First-principles data

[DFT (PBEsol)] zinc-blende ZnS (space group F-43m), +1% uniaxial strain along [111]: unit-cell parameter a = 5.368 Å, D_calc = 4.184 g/cc, average nearest-neighbor distance ⟨dNN⟩ = 2.323 Å, shortest Zn nearest-neighbour distance = 2.323 Å, d_max from Zn to its first coordination shell = 2.330 Å, average strain perpendicular to the loading direction = -0.239 % [measured: unstrained ZnS (cubic, F-43m): a = 5.41 Å (300 K), density = 4.087 g/cm³ (298 K)]
[PBE+U] CrTa2O7 (chromium tantalum oxide) (space group Cm): unit-cell parameter a = 20.35 Å, unit cell dimension b = 3.870 Å, unit-cell parameter c = 11.94 Å, lattice angle β of the conventional cell = 120.4 deg
[DFT (PBEsol)] AgCd (space group Pm-3m): unit-cell parameter a = 3.311 Å, D_calc = 10.08 g/cc, average nearest-neighbor distance ⟨dNN⟩ = 2.868 Å [measured: a = 3.332 Å (cP2, 293 K)]
[DFT (PBEsol)] intermetallic FeCoPtNi (space group Pm), -2.25% uniaxial strain along [100]: unit-cell parameter a = 6.837 Å, unit cell dimension b = 2.635 Å, unit-cell parameter c = 8.628 Å, D_calc = 12.87 g/cc, average nearest-neighbor distance ⟨dNN⟩ = 2.469 Å, shortest Co nearest-neighbour distance = 2.434 Å